First-principles data

When W on Ta's site in Mg2TaN3 [C2/m] is calculated with r2SCAN with HSE06 band edges (remark: further charges may be stable), the number of unpaired electrons per defect of charge +1 is 0.00 and the number of unpaired electrons per defect of charge 0 is 1. We ran r²SCAN on an In–Ga defect pair (In_Ga–Ga_i) in GaN (gallium nitride) (remark: the host may rearrange around In_Ga–Ga_i(-1)) and found that its (-1/+1) thermodynamic transition level above the valence band edge is 2.52 eV.